- LiZn2Cl5 [P21]: r2SCAN, of the electrons alone, at long wavelengths birefringence δ 0.020, index of refraction (n) 1.686
- LiZnP [F-43m]: r2SCAN, of the electrons alone, at long wavelengths birefringence δ 0.000
- Ba3N2O2(OH)4 [P-1, no. 2]: HSE06+D3 computed smallest direct band-gap energy Eg,dir 4.62 eV, ρ_calc 4.50 g/cc, E_hull (compound itself excluded from the hull) 90 meV/atom
- RbTa(PO4)2 [R-3]: r²SCAN ρ_calc 4.07 g/cc, crystal binding energy relative to isolated atoms 5.85 eV per atom
- Zr5NiSb3 [P6_3/mcm, no. 193]: a learned potential, quasi-harmonic to first order, on a structure that the potential relaxed and DFT didn't orientationally averaged coefficient of linear thermal expansion α at 300 K from a machine-learned interatomic potential 9.0 10⁻⁶/K, mean αL (ML potential, 300–1000 K) 9.3 10⁻⁶/K, mean Grüneisen constant at 300 K using a machine-learned force field 1.79, αV KT (300 K, ML potential) 3.50 MPa/K, axial thermal expansivity along a at T = 300 K using a machine-learned force field 6.9 10⁻⁶/K, coefficient of thermal expansion in the b direction at 300 K calculated with a machine learning interatomic potential 6.9 10⁻⁶/K
- AlSeBr [P3m1, no. 156]: the learned potential PET-MAD, at its own relaxed structure and not DFT's MLIP-relaxed volume 28.45 Å³/atom, formation energy (MLIP relaxation, no DFT) -1.142 eV per atom, ΔE_hull from MLFF-only structural relaxation 9 meV/atom
- NaLaRhH6 [Pmmm, no. 47], wavelength: 633, thickness: 10: r2SCAN+rVV10 b* (yellowness/blueness) 24, C* (CIE L*C*h) 25, solar absorption efficiency of a flat surface 65 %, luminous transmittance in daylight (10 nm film) 93 %, hyperbolic bandwidth 1.87 eV, ΔR between polarizations at 633 nm 63 points
- LiCu3Te2 [I-42d, no. 122]: r²SCAN ρ_calc 6.41 g/cc, crystal binding energy relative to isolated atoms 3.19 eV per atom
- LiNi4In [F-43m, no. 216]: a learned potential, quasi-harmonic to first order, on a structure that the potential relaxed and DFT didn't orientationally averaged coefficient of linear thermal expansion α at 300 K from a machine-learned interatomic potential 13.0 10⁻⁶/K, mean αL (ML potential, 300–1000 K) 13.9 10⁻⁶/K, mean Grüneisen constant at 300 K using a machine-learned force field 1.68, αV KT (300 K, ML potential) 4.95 MPa/K, axial thermal expansivity along a at T = 300 K using a machine-learned force field 13.0 10⁻⁶/K, coefficient of thermal expansion in the b direction at 300 K calculated with a machine learning interatomic potential 13.0 10⁻⁶/K
- Li3ZnSbO5 [Cm, no. 8]: HSE computed smallest direct band-gap energy Eg,dir 4.63 eV
- Li2SiF6 [P312, no. 149]: r²SCAN total (electronic + ionic) dielectric constant 7
- Cs3As5O9 [P31m, no. 157]: evGW0 computed band-gap energy 5.9 eV